First-principles data

Task: estimate the DFT-HSE06 result for FeCoHfSi2 (I-4m2) (remark: doubtful: it includes the strain energy of another functional's geometry).
Answer: heat of formation -0.42 eV atom⁻¹

Task: estimate the WC result for Li2NiIn (F-43m) (remark: doubtful: it includes the strain energy of another functional's geometry).
Answer: heat of formation -0.20 eV atom⁻¹

Task: estimate the DFT-HSE06 result for Ta5Nb2Co6 (R-3m) (remark: doubtful: it includes the strain energy of another functional's geometry).
Answer: heat of formation 0.07 eV atom⁻¹

Task: estimate the r2SCAN+D3(BJ)-ATM result for Zr3Ti3Sn2Si (P-62m).
Answer: heat of formation -0.70 eV atom⁻¹

Q: What does PET-OMat-S (machine-learned potential) give for CoAg2Cu3 (P-3m1)?
A: The heat of formation is 0.19 eV atom⁻¹.

Q: What does DFT-HSE06 give for ordered CsHgBrI1.5Cl0.5 (Pm) (remark: doubtful: it relaxed to a cell whose proportions differ from the given one's by over 8%)?
A: The heat of formation is -1.13 eV atom⁻¹.

Q: What does DFT (LDA) give for SrAgCu2 (R3m) (remark: doubtful: it includes the strain energy of another functional's geometry)?
A: The heat of formation is 0.01 eV atom⁻¹.

Task: estimate the PET-MAD-S 1.6 (machine-learned potential) result for Ga3NPSb (Imm2).
Answer: heat of formation -0.13 eV atom⁻¹

Task: estimate the DFT-r2SCAN result for PbBiO2F (P2_1/m).
Answer: heat of formation -1.66 eV atom⁻¹

Task: estimate the PET-OMAD-S (machine-learned potential) result for AgIn (P21/m).
Answer: heat of formation -0.02 eV atom⁻¹

Q: What does r2SCAN+rVV10 give for MgLa2NbO6 (R-3) (remark: doubtful: it includes the strain energy of another functional's geometry)?
A: The heat of formation is -3.37 eV atom⁻¹.

Q: What does DFT-PBEsol give for Cs4MgAsP (R3m)?
A: The heat of formation is -0.37 eV atom⁻¹.

Task: estimate the BEEF-vdW result for Ti3Se5Te (P31m).
Answer: heat of formation -1.03 eV atom⁻¹

Q: What does DFT-HSE06 give for Mn2Ga5 (P4/mbm) (remark: doubtful: it includes the strain energy of another functional's geometry)?
A: The heat of formation is -0.03 eV atom⁻¹.

Q: What does PET-MAD-S 1.6 (machine-learned potential) give for KIn2ClBr2 (I4/mmm)?
A: The heat of formation is -1.27 eV atom⁻¹.

Task: estimate the r2SCAN+D3(BJ)-ATM+SOC result for MgZr2Sn (I4/mmm).
Answer: heat of formation -0.39 eV atom⁻¹

Task: estimate the OFR2 result for strontium orthogermanate (Fddd) (remark: doubtful: it includes the strain energy of another functional's geometry).
Answer: heat of formation -2.57 eV atom⁻¹

Q: What does optB86b-vdW give for Pb7GaSn (P312)?
A: The heat of formation is 0.00 eV atom⁻¹.

Task: estimate the DFT (LDA) result for a 2D form of MgBrAt (C2/m) (number of layers: 1).
Answer: heat of formation -1.35 eV atom⁻¹

Q: What does DFT-r2SCAN give for Hf4NbN4 (I4/m)?
A: The heat of formation is -1.66 eV atom⁻¹.

Q: What does rSCAN give for Hf3Cu4SiGe (P-6) (remark: doubtful: it includes the strain energy of another functional's geometry)?
A: The heat of formation is -0.50 eV atom⁻¹.

Task: estimate the rVV10 result for ordered ZrIBr0.5Cl0.5 (P1).
Answer: heat of formation -1.42 eV atom⁻¹

Q: What does DFT (LDA) give for Rh5Cu2 (Immm) (remark: doubtful: it includes the strain energy of another functional's geometry)?
A: The heat of formation is 0.09 eV atom⁻¹.

Q: What does DFT-r2SCAN give for ordered Sc3Te0.5Se0.5 (Amm2)?
A: The heat of formation is -0.80 eV atom⁻¹.